First-principles data

1. LuPdGe (Imm2), r2SCAN structure, axes a < c < b: r2SCAN + Boltzmann transport with a constant mean free path (remark: this method missed its lab check; so anisotropic that a polycrystal's value can lie far from the mean) apparent carrier density from the size of the mean Hall coefficient at 295 K 1.45 ×10²² cm⁻³, Hall mobility at 295 K per nm of mean free path 1.65 cm²/(V s)